First-principles data

Ga2GeSb2Te7 (P-3m1) by rVV10 => lowest zone-centre optic mode frequency (negative when imaginary) -65.34 cm-1
TaNb2Cr2Mo (Cmmm) by r2SCAN meta-GGA => lowest zone-centre optic mode frequency (negative when imaginary) 70.84 cm-1
KSc2NbO6 (C2/m) by r2SCAN meta-GGA => lowest zone-centre optic mode frequency (negative when imaginary) -115.8 cm-1, mean clamped-ion dielectric constant 4.271, directionally averaged long-wavelength refractive index 2.067
PdMn7 (Fm-3m) by HSE06 hybrid DFT (remark: doubtful) => lowest zone-centre optic mode frequency (negative when imaginary) 28.05 cm-1
Ta2V3W (R-3m) by HSE06 hybrid DFT => lowest zone-centre optic mode frequency (negative when imaginary) 142.8 cm-1
ZnCd4SSeTe3 (Cm), using the Mg4ZnSSeTe3 cell parameters by r2SCAN meta-GGA => lowest zone-centre optic mode frequency (negative when imaginary) 28.61 cm-1
Nb3WMo4 (P4/mmm) by DFT (PBEsol) => lowest zone-centre optic mode frequency (negative when imaginary) 64.76 cm-1, basal-plane resistivity due to electron-phonon scattering at 300 K 4.333 μΩ cm, e-ph resistivity at 300 K (I ∥ c) 5.849 μΩ cm, e-ph coupling constant 0.257, electron mean free path at 300 K 16.50 nm
TiZrGe (Ima2) by DFT (PBEsol) => lowest zone-centre optic mode frequency (negative when imaginary) 123.4 cm-1, e-ph coupling constant 0.252, electron mean free path at 300 K 6.995 nm
AuAgSb4 (P2/m) by PET-OMAD-S (machine-learned potential) => lowest zone-centre optic mode frequency (negative when imaginary) 56.12 cm-1
thallium indium ditelluride (TlInTe2) (I-4m2) by r2SCAN meta-GGA => lowest zone-centre optic mode frequency (negative when imaginary) 22.05 cm-1
Hf2InN (P63/mmc), +2% (11-20) biaxial strain by HSE06 hybrid DFT => lowest zone-centre optic mode frequency (negative when imaginary) 47.72 cm-1
LaY2Cu (P4mm) by DFT-LDA => lowest zone-centre optic mode frequency (negative when imaginary) 70.90 cm-1